Computed values

DD-r2SCAN gives a gallium substitutional on phosphorus (Ga_P) in ZB InP (lowest formation energy configuration for each q) (remark: the same atoms are lower as another defect; the spin is unsure) a transition level above valence band (+1/0) of 0.50 eV, a pressure coefficient of the transition level's height above the valence band (+1/0) of -15 meV/GPa and a pressure coefficient of the transition level's depth below the conduction band (+1/0) of 103 meV/GPa. rev-vdW-DF2 gives Ni(Me-amd)2 adsorbed on Al/Ni-terminated NiAl(110) precovered with 5.5 C2H5 per nm² (1.64 nm² cell, Me-amd: N,N'-dimethylacetamidinate) (remark: the layer rearranges into a lower form than its reference) a net Bader charge on the adsorbate of 0.19 e, a work function change on adsorption of -0.21 eV and a highest harmonic wavenumber of the adsorbate of 3049 cm-1. binary-encounter-Bethe (BEB) theory on G0W0 levels//ωB97X-D3(BJ) predicts that gaseous Ge(OH)(dmap) (name: (1-dimethylamino-2-propoxo)(hydroxo)germanium) (remark: this method missed its lab check) has a peak total electron-impact ionization cross section of 24.2 Å². DD-PBE0 on r2SCAN geometries gives Ni interstitial in a-Nb2O5 (charge state +2, averaged over cells) (remark: not checked against measurements; a learned potential made the glass) a barrier to migrate 10 Å from its lowest site of 1.22 eV. PBEsol on r2SCAN geometries predicts that a vanadium substitutional on copper in CuAl2 (I4/mcm, No. 140) (Δμ_i ≤ 0 and vacancy E_f ≥ 0 as the only bounds on the rich limits, no limits from other compounds) (remark: not checked against measurements) has a solution energy (Cu-rich, V from bulk V) of 1.24 eV and a solution energy (Al-rich, V from bulk V) of 0.71 eV. r2SCAN on HSE06 geometries gives a chromium substitutional on aluminum (Cr_Al) in wurtzite AlN (charge +1, spin 1, about C3v symmetry, nucleus: N with 1 Cr at 1.89 Å and 3 Al at 1.93 Å, 1.89 Å from the atom with the most spin) a quadrupole coupling eQVzz/h of ¹⁴N of 0.85 MHz and a net spin on the atom (in its Voronoi cell) of 0.010 electrons. DFT-r2SCAN predicts that an In atom (bonded to 6 O; 3.53 Å from the defect) at interstitial H (charge -1; as a hydroxyl; nearest metals Ga at 2.4 Å, Ga at 2.5 Å, In at 3.1 Å, Ga at 3.3 Å and Ga at 3.3 Å) in amorphous indium gallium zinc oxide with an atomic ratio of In:Ga:Zn = 1:2:1 (remark: such values missed their lab check, which had only other elements; a learned potential made the glass; metals trap two of the electrons, and in HSE06 such forms are almost never as stable as charge +1; includes a lasting rearrangement of the glass) has a quadrupole coupling C_Q of ¹¹⁵In of -202 MHz and a field-gradient asymmetry η of 0.14. DD-r2SCAN gives a zirconium interstitial (Zr_i) in baddeleyite (ZrO2) (total magnetization (μB): 0 for q = +2, 1 for q = +1) (remark: a lower electronic state was found; such values missed their lab check) a vertical emission energy if radiative (electron capture at charge +2) of 0.87 eV and a vertical photoionization energy (electron release from charge +1) of 2.39 eV. DFT-r2SCAN predicts that an O atom (bonded to 4 Zn; 3.09 Å from the defect) at an O vacancy with one H 4.0 Å away (charge +1; as H on metal; the missing O was bonded to 1 In and 2 Zn; the metals nearest to the vacant site are Zn at 1.8 Å, In at 2.2 Å, Zn at 2.3 Å, In at 2.8 Å and Ga at 3.1 Å) in melt-quenched amorphous InGaZnO4 (quench rate 270 K/ps) (remark: such values missed their lab check; a learned potential made the glass; includes a lasting rearrangement of the glass) has a quadrupole coupling C_Q of ¹⁷O of 4.04 MHz and a field-gradient asymmetry η of 0.46. LDA on r2SCAN+rVV10 geometries predicts that a free-standing (001) film of 6 cation layers cut from polar orthorhombic (Pca21) ZrO2 (polar axis c, 1×2 cell, with 2 × (OH⁻ added on the positive face and H⁺ added on the negative face), doped with 1 Ta for Zr and 1 N for O per 53 Å² cell, dopants in the outermost cation layer at the polarization's negative face) (remark: the same calculation in r2SCAN+rVV10 missed its lab check) has a segregation energy from the film's middle (negative if favorable) of -0.908 eV per Ta. DFT-HSE06 gives interstitial O near the interface of amorphous HfO2 on amorphous In2O3 (2.5 Å into the amorphous HfO2 from interface 1, bonded to 2 Hf + 1 O at charge +2, bonded to 3 Hf at charge -2) (remark: one site in one model; includes a wider rearrangement of the stack; the defect moves or rebonds away from this site; not converged with the cell's size; its depth differs with its charge; this method missed its lab check) an effective correlation energy U (charge -1) of -1.66 eV. HSE06 on r2SCAN geometries gives a Zn atom (bonded to 4 O; 3.20 Å from the defect) at an O vacancy holding one H (charge -1; as H on metal; the missing O was bonded to 5 Zn; nearest metals Zn at 2.0 Å, Zn at 2.0 Å, Zn at 2.2 Å, Zn at 2.4 Å and Zn at 2.5 Å) in a-Ga-Zn-O (cation ratio Ga:Zn = 1:5) (remark: such values missed their lab check; a learned potential made the glass; it may ionize in a larger cell; metals trap two of the electrons, and in HSE06 such forms are almost never as stable as charge +1) a quadrupole coupling C_Q of ⁶⁷Zn of -17.5 MHz.